First-principles data

Compound, Symmetry, Method, Result
Nb3CN2, "Amm2, #38", PET-OMAD-S (machine-learned potential), shear modulus (Hill average) 145.1 GPa; Young's modulus (Hill average) 369.3 GPa; highest zone-centre vibration of the computed cell 729.4 cm⁻¹
Ni2GeSi, Pmn21, SevenNet-0 (machine-learned potential), shear modulus (Hill average) 31.21 GPa; Young's modulus (Hill average) 87.51 GPa
Sr4TeS3, Pm-3m, MACE-MPA-0 (machine-learned potential), shear modulus (Hill average) 28.61 GPa; Young's modulus (Hill average) 70.28 GPa; highest zone-centre vibration of the computed cell 180.4 cm⁻¹; energy of mixing from SrTe and SrS in the Fm-3m structure 74.58 meV/atom; Poisson's ratio (Hill average) 0.228; longitudinal speed of sound in a polycrystal 4.565 km/s
Ga5AlP4As2, P3m1, GFN1-xTB (tight binding), shear modulus (Hill average) 34.96 GPa; Young's modulus (Hill average) 89.13 GPa; elastic constant C11 117.2 GPa; elastic constant C12 46.48 GPa; elastic constant C13 31.85 GPa; elastic constant C33 139.3 GPa